DFT results

Compound, Space group, Case, Theory, Remark, Result
NiGe64, "R-3m, #166", point defect Li_i, r2SCAN meta-GGA, -, binding energy E_b of one inserted Li atom -0.12 eV; voltage for inserting one lithium atom -0.12 V; ΔV on adding one Li atom 14.8 Å^3; Li-induced change in net cell magnetic moment (one atom added) 0.00 Bohr magnetons
RhPt2, "I4/mmm, #139", -, r2SCAN meta-GGA, -, E_form -0.03 eV atom⁻¹
Mg2Ga2S5, "P-3m1, #164", -, DD-RSH-CAM with spin-orbit coupling, -, theoretical band gap E_g 2.96 eV
Pd72CuSi23, "P1, #1", -, r2SCAN meta-GGA, -, D_calc 9.99 g cm⁻³; ΔE vs. competing phases 3 meV per atom; energy of cohesion 4.82 eV atom⁻¹; Fermi-level density of states 0.25 per eV per atom
Hf5Ge3B, "P63/mcm, #193", -, r2SCAN meta-GGA, -, cell volume per atom 17.2 Å^3/atom
Ce11O20, "P-1, #2", -, r2SCAN meta-GGA, the magnetic order is undecided, largest atomic magnetic moment 0.50 Bohr magnetons; J_s 0.10 T; ferromagnetic stabilization energy relative to the lowest competing magnetic order 3 meV per magnetic atom
TaNb3C4, "Cmmm, #65", -, r2SCAN meta-GGA, -, D_calc 9.39 g cm⁻³; ΔE vs. competing phases 12 meV per atom; energy of cohesion 7.85 eV atom⁻¹; Fermi-level density of states 0.36 per eV per atom
ScMn2B2, "I4/mmm, #139", -, r2SCAN meta-GGA, -, D_calc 5.33 g cm⁻³; ΔE vs. competing phases 53 meV per atom; energy of cohesion 5.06 eV atom⁻¹; Fermi-level density of states 0.39 per eV per atom